First-principles data

SnGe [#216], (001) plane strained biaxially by +3% | DFT-HSE06 (remark: doubtful) | calculated smallest direct gap: 0.383 eV